Computed values

| Crystal | Symmetry | Functional | Remark | Result |
|---|---|---|---|---|
| MgPd5Se | P4/mmm | GGA-PBEsol | without LO-TO splitting | highest-frequency Γ mode without LO–TO splitting 267 cm-1 |
| tetragonal AgAlCl4 (silver tetrachloroaluminate) | I-4 | GGA-PBEsol | - | heat of formation -1.2 eV per atom |
| monoclinic Be2Br3I | Cm | LDA | - | calculated bandgap energy 4.5 eV |
| monoclinic YLuGe2O7 | C2 | GGA-PBEsol | doubtful: the cells may differ in a second way, such as a distortion that only some of them made, so their differences needn't come from the stated change | one-third of the trace of the high-frequency dielectric tensor 3.600 |